r²SCAN+rVV10 on rescaled r²SCAN geometries gives B trapped at a vacancy of Si in Pd2Si (P-62m) (the lowest of the inequivalent Si sites) (remark: not checked against measurements; includes the vacancy's move to another kind of site) a log10 of the vacancies per host atom needed to trap half of the B (100 °C) of -24.4, a log10 of the vacancies per host atom needed to trap half of the B (400 °C) of -13.7 and a log10 of the vacancies per host atom needed to trap half of the B (800 °C) of -8.7.
r²SCAN+rVV10 on rescaled r²SCAN geometries gives B trapped at a vacancy of N in MoN (#62) (remark: not checked against measurements) a log10 of the vacancies per host atom needed to trap half of the B (100 °C) of -60.5, a log10 of the vacancies per host atom needed to trap half of the B (400 °C) of -33.4 and a log10 of the vacancies per host atom needed to trap half of the B (800 °C) of -20.9.